[DFT (PBEsol)] Ag3AtCl2 (Imm2) (remark: doubtful: it relaxed to a cell whose proportions differ from the given one's by over 8%): theoretical electronic band gap = 0.6 eV
[DFT (PBEsol)] CdO5Zn4 (R3m), +2% (0001) biaxial strain: theoretical lowest direct bandgap = 0.176 eV
[HSE06 hybrid DFT] AlN4Sc3 (I4/mmm): average volume per atom = 11 Å^3/atom
[PBEsol+D4] CsK2OI (P4/mmm) (remark: doubtful: the cell and its end members may not have kept one structure): E_mix (ref. K3OI and Cs3OI, both Pm-3m) = 20.27 meV atom⁻¹